DFT results

Task: estimate the HSE06 result for HfSBr2 [Immm].
Answer: theoretical band gap 1.53 eV

Q: What does r²SCAN give for LiPdSn2 [Fm-3m]?
A: The energy of formation is -0.32 eV per atom.

Q: What does r²SCAN give for Ba2Ga2H9F [R3]?
A: The energy of formation is -0.68 eV per atom.

Q: What does r2SCAN+rVV10 give for NiSi3P4 [P-43m]?
A: The net moment is 0.00 μB per atom.

Q: What does PBE give for LuNiIrB [C2]?
A: The net moment is 0.00 μB per atom.

Task: estimate the HSE06 result for Rb2Te9 [C2].
Answer: theoretical least direct gap 1.07 eV and theoretical band gap with spin-orbit coupling 0.64 eV

Task: estimate the r²SCAN result for TaNi3 [P21/m].
Answer: net moment 0.00 μB per atom

Task: estimate the optB86b-vdW result for PbPtI6 [P312].
Answer: energy of formation -0.25 eV per atom

Task: estimate the phonons alone in PBEsol, at 300 K result for ThRhIn5 [P4/mmm].
Answer: mean free path of electrons at 300 K 8.7 nm

Q: What does r²SCAN give for NaTl4 [I4/mmm]?
A: The net moment is 0.00 μB per atom.

Task: estimate the r²SCAN result for YPd2In [Fm-3m].
Answer: energy of formation -0.87 eV per atom

Q: What does optB86b-vdW give for KNb(BO3)2 [R-3]?
A: The density is 3.34 g/cm³ and the energy above competing phases is 26 meV/atom.

Task: estimate the PBEsol result for CsPtPb [P21/m].
Answer: net moment 0.00 μB per atom

Q: What does r2SCAN+rVV10, from the optical spectrum give for In4Ga3Se3 [P-3] (wavelength: 633, thickness: 10)?
A: The plasma energy of the free electrons is 4.12 eV.

Task: estimate the r²SCAN result for Y2FeN3 [Immm].
Answer: net moment 0.00 μB per atom

Task: estimate the r2SCAN+rVV10 result for fergusonite YNbO4 [C2/c].
Answer: energy of formation -3.52 eV per atom

Task: estimate the r2SCAN+rVV10 result for Cs2Ag3BH4 [P3].
Answer: width of the clear window above the lowest plasmon 0.30 eV, width of the hyperbolic range of photon energy 1.32 eV, chroma C* 30, lightness L* 79, redness a* -8 and yellowness b* 29

Q: What does r²SCAN give for K2NbSbO6 [R-3m]?
A: The electronic permittivity is 4.68, the lowest optical vibration at Γ is 126 cm⁻¹, the highest vibration at Γ, with the longitudinal shift is 875 cm⁻¹ and the mean frequency of the polar vibrations is 143 cm⁻¹.

Task: estimate the r²SCAN result for Y2Ru3Ga [R-3m].
Answer: energy of formation -0.46 eV per atom

Q: What does PBEsol give for Pd2GaAl [Fm-3m]?
A: The density is 9.07 g/cm³ and the states at Fermi level is 0.34 per eV per atom.

Task: estimate the the Bethe-Salpeter equation (on r2SCAN's bands) result for lithium borohydride (LiBH4) [Pnma] (gap: G0W0).
Answer: binding energy of the lowest singlet exciton by the Bethe-Salpeter equation 1.812 eV, height of the first bright exciton above the lowest singlet 60 meV, separation of the lowest singlet from the first that isn't dark 60 meV, total oscillator strength of the first bright exciton 6.85 per nm³, best-polarised oscillator strength of the first bright exciton 20.6 per nm³ and height of the lowest singlet exciton above the lowest triplet 471.5 meV

Task: estimate the r²SCAN result for AgZn2GaSe4 [I-42m].
Answer: density 5.45 g/cm³, energy above competing phases 9 meV/atom and cohesive energy 3.03 eV/atom

Task: estimate the r2SCAN+rVV10 result for LiIn3P2S2 [P-4m2].
Answer: volume 23.9 Å³ per atom

Task: estimate the r2SCAN+rVV10 result for Li2MgBi2 [P-3m1].
Answer: width of the hyperbolic range of photon energy 0.00 eV, chroma C* 6, lightness L* 74, redness a* 0.00, yellowness b* 6 and least plasma energy over polarisations 4.07 eV

Q: What does r²SCAN give for Li4MgS3 [R-3m]?
A: The volume is 15.8 Å³ per atom.

Task: estimate the HSE06 result for Nd3LuN4 [P4/mmm] (remark: 4f levels left out).
Answer: theoretical band gap 0.56 eV

Task: estimate the r2SCAN+rVV10 result for Bi4Re2O13 [P-1] (remark: without LO-TO splitting).
Answer: top optical phonon 1008 cm⁻¹

Q: What does r²SCAN give for KHgSb [P63/mmc]?
A: The volume is 34.6 Å³ per atom.

Q: What does G0W0 with spin-orbit coupling give for defect chalcopyrite CdAl2Te4 [I-4]?
A: The theoretical band gap is 2.75 eV.

Task: estimate the anisotropic Eliashberg theory in PBEsol result for KIn2 [Imma].
Answer: superconducting temperature by anisotropic Eliashberg theory 2.9 K

Q: What does r²SCAN give for Tm2PdSi3 [P6/mmm]?
A: The energy of formation is -0.93 eV per atom.

Q: What does PBEsol with the coupling to phonons give for LiIn2 [F-43m]?
A: The Sommerfeld coefficient γ is 4.41 mJ/(mol K²).